Computed values

MgScZr (P4/nmm, #129), Sc_Zr⁰ center, 24-atom cell by r²SCAN -> mean outward shift of the defect site's first shell of neighbours 0.010 Å, largest shift of a host atom 0.020 Å